Relaxed structures from a DFT study of SiH3 adsorbed on Si-terminated tetragonal MoSi2(112) precovered with 6.5 Br per nm²

They can include metastable forms and reference structures, such as a clean host or a free molecule. Learned potentials proposed many of the starting structures, and made any amorphous part.

A slab (Br8H3Mo24Si61), relaxed in rev-vdW-DF2 with the first 48 atoms held:
96
Lattice="12.8556 0 0 -3.222 9.6417 0 0 0 25" pbc="T T F"
Si 3.178 3.18 6
Si 9.606 3.18 6
Si -0.039 6.394 6
Si 6.389 6.394 6
Si 3.172 9.608 6
Si 9.6 9.608 6
Si 5.609 2.397 6.673
Si 12.036 2.397 6.673
Si 2.392 5.611 6.673
Si 8.82 5.611 6.673
Si -0.825 8.825 6.673
Si 5.603 8.825 6.673
Mo 1.581 1.583 7.321
Mo 8.009 1.583 7.321
Mo 4.793 4.797 7.321
Mo 11.22 4.797 7.321
Mo 1.576 8.011 7.321
Mo 8.004 8.011 7.321
Si 3.982 0.769 7.968
Si 10.41 0.769 7.968
Si 0.765 3.983 7.968
Si 7.193 3.983 7.968
Si 3.977 7.197 7.968
Si 10.404 7.197 7.968
Si 3.196 3.199 8.641
Si 9.624 3.199 8.641
Si -0.02 6.413 8.641
Si 6.407 6.413 8.641
Si 3.191 9.627 8.641
Si 9.619 9.627 8.641
Mo 5.597 2.385 9.289
Mo 12.024 2.385 9.289
Mo 2.38 5.599 9.289
Mo 8.808 5.599 9.289
Mo -0.836 8.813 9.289
Mo 5.591 8.813 9.289
Si 1.57 1.571 9.937
Si 7.997 1.571 9.937
Si 4.781 4.785 9.937
Si 11.209 4.785 9.937
Si 1.564 7.999 9.937
Si 7.992 7.999 9.937
Si 4 0.787 10.609
Si 10.428 0.787 10.609
Si 0.784 4.001 10.609
Si 7.212 4.001 10.609
Si 3.995 7.215 10.609
Si 10.423 7.215 10.609
Mo 3.183 3.199 11.236
Mo 3.181 9.607 11.25
Mo 9.612 3.201 11.264
Mo -0.016 6.391 11.287
Mo 6.403 6.386 11.264
Mo 9.625 9.632 11.251
Si 8.836 5.616 11.847
Si 5.567 2.377 11.853
Si 12.044 2.395 11.867
Si 2.327 5.671 11.883
Si -0.807 8.829 11.87
Si 5.564 8.83 11.888
Si 1.606 1.614 12.59
Si 4.972 4.73 12.566
Si 8.025 1.53 12.728
Si 11.25 4.78 12.698
Si 8.02 8.002 12.736
Si 1.641 8.057 12.77
Mo 10.446 0.78 13.113
Mo 10.421 7.227 13.089
Mo 3.979 0.805 13.155
Mo 4.063 7.251 13.244
Mo 0.8 3.928 13.26
Mo 7.292 4.017 13.262
Si 9.685 3.106 13.832
Si 6.483 6.364 13.817
Si -0.127 6.681 13.835
Si 9.619 9.563 13.817
Si 3.137 4.841 13.955
Si 5.888 2.107 14.257
Si 3.083 9.412 14.297
Si 9.202 5.481 14.417
Si -0.727 2.224 14.487
Si 2.872 2.595 14.526
Si 6.019 8.679 14.481
Si -0.908 8.959 14.533
Br 0.293 5.228 15.613
H 5.768 2.445 15.843
Si 7.017 3.686 15.79
Br 3.658 6.252 15.768
H 7.889 2.748 16.559
Br 2.539 9.307 16.569
Br 11.894 2.154 16.743
H 6.119 4.492 16.662
Br 9.083 5.556 16.725
Br 6.229 8.618 16.736
Br 2.781 2.62 16.797
Br -1.134 8.621 16.769

A slab (Br8H3Mo24Si61), relaxed in rev-vdW-DF2 with the first 48 atoms held:
96
Lattice="12.8556 0 0 -3.222 9.6417 0 0 0 25" pbc="T T F"
Si 3.178 3.18 6
Si 9.606 3.18 6
Si -0.039 6.394 6
Si 6.389 6.394 6
Si 3.172 9.608 6
Si 9.6 9.608 6
Si 5.609 2.397 6.673
Si 12.036 2.397 6.673
Si 2.392 5.611 6.673
Si 8.82 5.611 6.673
Si -0.825 8.825 6.673
Si 5.603 8.825 6.673
Mo 1.581 1.583 7.321
Mo 8.009 1.583 7.321
Mo 4.793 4.797 7.321
Mo 11.22 4.797 7.321
Mo 1.576 8.011 7.321
Mo 8.004 8.011 7.321
Si 3.982 0.769 7.968
Si 10.41 0.769 7.968
Si 0.765 3.983 7.968
Si 7.193 3.983 7.968
Si 3.977 7.197 7.968
Si 10.404 7.197 7.968
Si 3.196 3.199 8.641
Si 9.624 3.199 8.641
Si -0.02 6.413 8.641
Si 6.407 6.413 8.641
Si 3.191 9.627 8.641
Si 9.619 9.627 8.641
Mo 5.597 2.385 9.289
Mo 12.024 2.385 9.289
Mo 2.38 5.599 9.289
Mo 8.808 5.599 9.289
Mo -0.836 8.813 9.289
Mo 5.591 8.813 9.289
Si 1.57 1.571 9.937
Si 7.997 1.571 9.937
Si 4.781 4.785 9.937
Si 11.209 4.785 9.937
Si 1.564 7.999 9.937
Si 7.992 7.999 9.937
Si 4 0.787 10.609
Si 10.428 0.787 10.609
Si 0.784 4.001 10.609
Si 7.212 4.001 10.609
Si 3.995 7.215 10.609
Si 10.423 7.215 10.609
Mo 9.607 3.199 11.229
Mo 9.608 9.606 11.245
Mo 3.184 3.198 11.265
Mo -0.024 6.393 11.262
Mo 6.414 6.39 11.292
Mo 3.202 9.632 11.252
Si 5.626 2.395 11.864
Si 11.955 2.404 11.854
Si 2.408 5.605 11.857
Si 8.76 5.66 11.885
Si -0.866 8.821 11.921
Si 5.616 8.828 11.875
Si 8.04 1.615 12.592
Si -1.449 4.742 12.561
Si 1.661 1.535 12.66
Si 4.814 4.777 12.726
Si 1.587 8.025 12.723
Si 8.065 8.041 12.727
Mo 4.032 0.782 13.107
Mo 3.981 7.221 13.091
Mo 10.414 0.785 13.163
Mo 0.867 4.043 13.239
Mo -2.37 7.241 13.246
Mo 7.233 3.927 13.25
Si 3.262 3.122 13.841
Si 0.067 6.396 13.816
Si 6.286 6.688 13.833
Si 3.194 9.567 13.823
Si 9.576 4.799 13.944
Si -0.307 1.866 14.092
Si 9.407 9.232 14.421
Si 5.679 2.256 14.475
Si 9.305 2.559 14.539
Si 2.732 5.519 14.462
Si -0.442 8.685 14.517
Si 5.518 8.962 14.538
Br 6.771 5.25 15.601
Br 0.105 3.367 15.829
Br 10.163 6.171 15.778
Br 5.453 2.212 16.738
Br 2.73 5.564 16.731
Br 9.041 9.255 16.698
Br 9.173 2.611 16.804
Br 5.33 8.63 16.776
Si -0.106 8.767 16.861
H 1.38 8.667 16.984
H 2.642 0.444 17.369
H -0.747 7.65 17.615

A slab (Br8H3Mo24Si61), relaxed in rev-vdW-DF2 with the first 48 atoms held:
96
Lattice="12.8556 0 0 -3.222 9.6417 0 0 0 25" pbc="T T F"
Si 3.178 3.18 6
Si 9.606 3.18 6
Si -0.039 6.394 6
Si 6.389 6.394 6
Si 3.172 9.608 6
Si 9.6 9.608 6
Si 5.609 2.397 6.673
Si 12.036 2.397 6.673
Si 2.392 5.611 6.673
Si 8.82 5.611 6.673
Si -0.825 8.825 6.673
Si 5.603 8.825 6.673
Mo 1.581 1.583 7.321
Mo 8.009 1.583 7.321
Mo 4.793 4.797 7.321
Mo 11.22 4.797 7.321
Mo 1.576 8.011 7.321
Mo 8.004 8.011 7.321
Si 3.982 0.769 7.968
Si 10.41 0.769 7.968
Si 0.765 3.983 7.968
Si 7.193 3.983 7.968
Si 3.977 7.197 7.968
Si 10.404 7.197 7.968
Si 3.196 3.199 8.641
Si 9.624 3.199 8.641
Si -0.02 6.413 8.641
Si 6.407 6.413 8.641
Si 3.191 9.627 8.641
Si 9.619 9.627 8.641
Mo 5.597 2.385 9.289
Mo 12.024 2.385 9.289
Mo 2.38 5.599 9.289
Mo 8.808 5.599 9.289
Mo -0.836 8.813 9.289
Mo 5.591 8.813 9.289
Si 1.57 1.571 9.937
Si 7.997 1.571 9.937
Si 4.781 4.785 9.937
Si 11.209 4.785 9.937
Si 1.564 7.999 9.937
Si 7.992 7.999 9.937
Si 4 0.787 10.609
Si 10.428 0.787 10.609
Si 0.784 4.001 10.609
Si 7.212 4.001 10.609
Si 3.995 7.215 10.609
Si 10.423 7.215 10.609
Mo 3.174 3.203 11.242
Mo 9.637 3.196 11.25
Mo -0.012 6.399 11.297
Mo 6.393 6.414 11.264
Mo 3.188 9.605 11.276
Mo 9.636 9.626 11.292
Si 8.845 5.61 11.85
Si 5.587 2.414 11.908
Si 12.039 2.406 11.867
Si 2.329 5.626 11.887
Si 5.59 8.816 11.864
Si -0.827 8.823 11.985
Si 1.641 1.634 12.645
Si 4.94 4.746 12.578
Si 1.667 7.996 12.596
Si 7.994 1.588 12.707
Si 11.211 4.787 12.692
Si 7.98 7.993 12.748
Mo 4.063 0.815 13.144
Mo 10.389 0.782 13.094
Mo 7.264 4.004 13.115
Mo 10.381 7.167 13.142
Mo 4.05 7.249 13.233
Mo 0.775 3.954 13.275
Si 12.683 0.193 13.774
Si 9.591 3.131 13.826
Si 6.461 6.337 13.849
Si -0.174 6.59 13.869
Si 3.223 9.594 13.853
Si 3.106 4.828 13.998
Si 5.963 2.243 14.509
Si 11.857 2.459 14.506
Si 2.922 2.552 14.545
Si 8.922 5.525 14.454
Si 5.896 8.737 14.466
Si 0.45 8.721 14.752
Br -2.554 8.581 15.535
Br 0.255 5.135 15.686
Br 3.571 6.324 15.78
Br 8.931 5.49 16.731
Br 5.925 8.76 16.736
Br 11.676 2.192 16.759
Br 2.585 2.438 16.791
Si 6.332 2.433 16.834
H 7.824 2.384 16.93
Br 0.893 8.508 16.95
H 5.847 3.775 17.274
H 5.73 1.352 17.664

A slab (Br8H3Mo24Si61), relaxed in rev-vdW-DF2 with the first 48 atoms held:
96
Lattice="12.8556 0 0 -3.222 9.6417 0 0 0 25" pbc="T T F"
Si 3.178 3.18 6
Si 9.606 3.18 6
Si -0.039 6.394 6
Si 6.389 6.394 6
Si 3.172 9.608 6
Si 9.6 9.608 6
Si 5.609 2.397 6.673
Si 12.036 2.397 6.673
Si 2.392 5.611 6.673
Si 8.82 5.611 6.673
Si -0.825 8.825 6.673
Si 5.603 8.825 6.673
Mo 1.581 1.583 7.321
Mo 8.009 1.583 7.321
Mo 4.793 4.797 7.321
Mo 11.22 4.797 7.321
Mo 1.576 8.011 7.321
Mo 8.004 8.011 7.321
Si 3.982 0.769 7.968
Si 10.41 0.769 7.968
Si 0.765 3.983 7.968
Si 7.193 3.983 7.968
Si 3.977 7.197 7.968
Si 10.404 7.197 7.968
Si 3.196 3.199 8.641
Si 9.624 3.199 8.641
Si -0.02 6.413 8.641
Si 6.407 6.413 8.641
Si 3.191 9.627 8.641
Si 9.619 9.627 8.641
Mo 5.597 2.385 9.289
Mo 12.024 2.385 9.289
Mo 2.38 5.599 9.289
Mo 8.808 5.599 9.289
Mo -0.836 8.813 9.289
Mo 5.591 8.813 9.289
Si 1.57 1.571 9.937
Si 7.997 1.571 9.937
Si 4.781 4.785 9.937
Si 11.209 4.785 9.937
Si 1.564 7.999 9.937
Si 7.992 7.999 9.937
Si 4 0.787 10.609
Si 10.428 0.787 10.609
Si 0.784 4.001 10.609
Si 7.212 4.001 10.609
Si 3.995 7.215 10.609
Si 10.423 7.215 10.609
Mo 9.611 3.201 11.244
Mo 9.62 9.613 11.24
Mo 3.185 3.202 11.268
Mo -0.033 6.383 11.265
Mo 6.411 6.391 11.266
Mo 3.205 9.635 11.254
Si 5.614 2.394 11.869
Si 12.001 2.4 11.898
Si 2.393 5.617 11.857
Si 8.757 5.655 11.868
Si -0.814 8.805 11.857
Si 5.629 8.833 11.867
Si 8.044 1.615 12.597
Si -1.489 4.736 12.589
Si 1.606 1.566 12.709
Si 4.8 4.771 12.698
Si 8.003 8.008 12.741
Si 1.595 7.987 12.805
Mo 4.011 0.779 13.103
Mo 4.011 7.227 13.083
Mo 10.45 0.8 13.16
Mo -2.377 7.255 13.209
Mo 7.21 3.931 13.261
Mo 0.83 4.009 13.275
Si 6.303 6.578 13.841
Si 9.646 9.521 13.762
Si 3.22 9.559 13.825
Si 3.242 3.104 13.864
Si 0.017 6.407 13.919
Si 9.5 4.904 13.994
Si 2.793 5.476 14.429
Si -0.403 2.058 14.473
Si 5.691 2.191 14.485
Si 9.296 2.622 14.512
Si -0.547 8.801 14.462
Si 5.65 8.892 14.512
Si -0.085 4.538 15.632
Br 6.597 5.118 15.645
H -0.239 6.146 15.664
Br 9.662 6.611 15.707
H 11.359 4.246 15.998
Br -0.238 1.589 16.723
Br 5.39 2.078 16.736
Br 3.044 5.857 16.657
Br -0.526 8.804 16.727
Br 9.019 2.635 16.767
H 0.807 4.405 16.806
Br 5.751 8.63 16.762

A slab (Br8H3Mo24Si61), relaxed in rev-vdW-DF2 with the first 48 atoms held:
96
Lattice="12.8556 0 0 -3.222 9.6417 0 0 0 25" pbc="T T F"
Si 3.178 3.18 6
Si 9.606 3.18 6
Si -0.039 6.394 6
Si 6.389 6.394 6
Si 3.172 9.608 6
Si 9.6 9.608 6
Si 5.609 2.397 6.673
Si 12.036 2.397 6.673
Si 2.392 5.611 6.673
Si 8.82 5.611 6.673
Si -0.825 8.825 6.673
Si 5.603 8.825 6.673
Mo 1.581 1.583 7.321
Mo 8.009 1.583 7.321
Mo 4.793 4.797 7.321
Mo 11.22 4.797 7.321
Mo 1.576 8.011 7.321
Mo 8.004 8.011 7.321
Si 3.982 0.769 7.968
Si 10.41 0.769 7.968
Si 0.765 3.983 7.968
Si 7.193 3.983 7.968
Si 3.977 7.197 7.968
Si 10.404 7.197 7.968
Si 3.196 3.199 8.641
Si 9.624 3.199 8.641
Si -0.02 6.413 8.641
Si 6.407 6.413 8.641
Si 3.191 9.627 8.641
Si 9.619 9.627 8.641
Mo 5.597 2.385 9.289
Mo 12.024 2.385 9.289
Mo 2.38 5.599 9.289
Mo 8.808 5.599 9.289
Mo -0.836 8.813 9.289
Mo 5.591 8.813 9.289
Si 1.57 1.571 9.937
Si 7.997 1.571 9.937
Si 4.781 4.785 9.937
Si 11.209 4.785 9.937
Si 1.564 7.999 9.937
Si 7.992 7.999 9.937
Si 4 0.787 10.609
Si 10.428 0.787 10.609
Si 0.784 4.001 10.609
Si 7.212 4.001 10.609
Si 3.995 7.215 10.609
Si 10.423 7.215 10.609
Mo 6.396 6.392 11.245
Mo 3.175 9.627 11.23
Mo 3.205 3.18 11.287
Mo 9.619 3.177 11.259
Mo -0.013 6.417 11.254
Mo 9.607 9.627 11.268
Si 5.553 2.444 11.891
Si 12.053 2.387 11.854
Si 2.403 5.615 11.874
Si 8.771 5.614 11.901
Si -0.809 8.821 11.896
Si 5.52 8.831 11.858
Si 8.19 1.527 12.56
Si 1.599 8.047 12.589
Si 1.607 1.569 12.715
Si 4.849 4.824 12.719
Si 11.241 4.804 12.719
Si 8.087 7.965 12.66
Mo 0.77 4.007 13.091
Mo -2.405 7.205 13.106
Mo 4.024 0.721 13.239
Mo 10.513 0.826 13.238
Mo 3.975 7.211 13.164
Mo 7.279 4.031 13.258
Si 9.72 3.171 13.801
Si 3.073 3.464 13.825
Si -0.03 6.377 13.827
Si -3.158 9.553 13.846
Si 6.369 1.585 13.96
Si 6.127 8.273 14.088
Si 6.15 5.999 14.442
Si -0.52 2.338 14.464
Si 9.255 5.472 14.487
Si 2.296 5.737 14.533
Si -0.778 8.727 14.543
Si 2.844 8.982 14.526
Br 3.561 2.042 15.604
Br 9.728 0.149 15.821
Br 6.958 2.964 15.789
Br -0.528 2.386 16.732
Br 9.438 5.39 16.748
Br 5.703 6.028 16.688
Br 2.09 5.369 16.768
Br 2.577 8.998 16.791
Si -1.116 8.584 16.896
H -2.599 8.594 17.074
H -0.547 7.284 17.362
H 2.692 0.067 17.678

A slab (Br8Mo24Si60), relaxed in rev-vdW-DF2 with the first 48 atoms held:
92
Lattice="12.8556 0 0 -3.222 9.6417 0 0 0 25" pbc="T T F"
Si 3.178 3.18 6
Si 9.606 3.18 6
Si -0.039 6.394 6
Si 6.389 6.394 6
Si 3.172 9.608 6
Si 9.6 9.608 6
Si 5.609 2.397 6.673
Si 12.036 2.397 6.673
Si 2.392 5.611 6.673
Si 8.82 5.611 6.673
Si -0.825 8.825 6.673
Si 5.603 8.825 6.673
Mo 1.581 1.583 7.321
Mo 8.009 1.583 7.321
Mo 4.793 4.797 7.321
Mo 11.22 4.797 7.321
Mo 1.576 8.011 7.321
Mo 8.004 8.011 7.321
Si 3.982 0.769 7.968
Si 10.41 0.769 7.968
Si 0.765 3.983 7.968
Si 7.193 3.983 7.968
Si 3.977 7.197 7.968
Si 10.404 7.197 7.968
Si 3.196 3.199 8.641
Si 9.624 3.199 8.641
Si -0.02 6.413 8.641
Si 6.407 6.413 8.641
Si 3.191 9.627 8.641
Si 9.619 9.627 8.641
Mo 5.597 2.385 9.289
Mo 12.024 2.385 9.289
Mo 2.38 5.599 9.289
Mo 8.808 5.599 9.289
Mo -0.836 8.813 9.289
Mo 5.591 8.813 9.289
Si 1.57 1.571 9.937
Si 7.997 1.571 9.937
Si 4.781 4.785 9.937
Si 11.209 4.785 9.937
Si 1.564 7.999 9.937
Si 7.992 7.999 9.937
Si 4 0.787 10.609
Si 10.428 0.787 10.609
Si 0.784 4.001 10.609
Si 7.212 4.001 10.609
Si 3.995 7.215 10.609
Si 10.423 7.215 10.609
Mo 3.174 3.204 11.241
Mo 9.619 3.196 11.261
Mo -0.013 6.398 11.302
Mo 6.401 6.403 11.271
Mo 3.189 9.602 11.283
Mo 9.633 9.624 11.285
Si 8.844 5.612 11.847
Si 5.569 2.424 11.855
Si 12.045 2.404 11.864
Si 2.33 5.626 11.885
Si 5.595 8.815 11.865
Si -0.831 8.819 11.979
Si 1.632 1.626 12.646
Si 4.937 4.759 12.575
Si 1.667 7.994 12.596
Si 8.023 1.571 12.684
Si 11.218 4.783 12.693
Si 7.995 7.999 12.743
Mo 4.059 0.819 13.141
Mo 10.4 0.783 13.096
Mo 10.386 7.161 13.147
Mo 7.264 4.017 13.175
Mo 4.054 7.244 13.226
Mo 0.778 3.957 13.274
Si 12.703 0.176 13.781
Si 9.618 3.119 13.832
Si 6.474 6.365 13.848
Si -0.168 6.593 13.877
Si 3.238 9.563 13.869
Si 3.107 4.834 13.998
Si 5.941 2.249 14.288
Si 11.901 2.434 14.506
Si 2.897 2.564 14.536
Si 8.99 5.492 14.468
Si 5.931 8.72 14.467
Si 0.466 8.724 14.755
Br -2.546 8.554 15.557
Br 0.258 5.139 15.694
Br 3.594 6.312 15.782
Br 8.93 5.409 16.737
Br 5.914 8.797 16.733
Br 11.73 2.172 16.758
Br 2.666 2.458 16.793
Br 1 8.575 16.938
